DFT results

Mg2Pt4B (Cmmm) by DFT (r2SCAN) (remark: elastically unstable) -> elastic constant (C11) 314 GPa, elastic constant (C12) 160 GPa, elastic constant (C13) 76.0 GPa, elastic constant (C22) 237 GPa, elastic constant (C23) 126 GPa, elastic constant (C33) 292 GPa
CoF5La (C2/c, monoclinic) by r2SCAN+U -> elastic constant (C11) 183 GPa, elastic constant (C12) 34.7 GPa, elastic constant (C13) 66.1 GPa, elastic constant (C22) 120 GPa, elastic constant (C23) 63.3 GPa, elastic constant (C33) 110 GPa
La6Ru2RhPt (R3) by DFT (r2SCAN) -> resistivity times mean free path along worst axis 32.6 ×10⁻¹⁶ Ω m²
ordered CaIn0.5Ga0.5N (P4mm, tetragonal) by DFT (r2SCAN) -> shear modulus 54.1 GPa, Young's modulus 133 GPa, Poisson ratio 0.23, density 4.76 g/cm³, hydrostatic bulk modulus 79.3 GPa, universal anisotropy index 0.20
Y3CmZr4O14 (R-3m, rhombohedral) by r2SCAN shifted to the HSE06 gap -> refractive index at 589 nm (across c) 2.04, refractive index at 589 nm (along c) 2.05
Rb2Te4TmY (P2/m, monoclinic) by hybrid DFT (HSE06) (remark: 4f levels left out) -> calculated least direct gap 2.00 eV
BIr4Mg2Sc2 (I4/mmm, tetragonal) by DFT (r2SCAN) -> plasma frequency 3.55 eV, rms Fermi velocity 5.52 ×10⁵ m/s, resistivity times mean free path 24.4 ×10⁻¹⁶ Ω m², lowest plasma frequency 2.15 eV, highest plasma frequency 5.34 eV, resistivity times mean free path along best axis 12.1 ×10⁻¹⁶ Ω m²
Nb5Pd4Pt (P4/mmm, tetragonal) by DFT (r2SCAN) -> elastic constant (C11) 381 GPa, elastic constant (C12) 98.9 GPa, elastic constant (C13) 154 GPa, elastic constant (C33) 341 GPa, elastic constant (C44) 122 GPa, elastic constant (C66) 24.9 GPa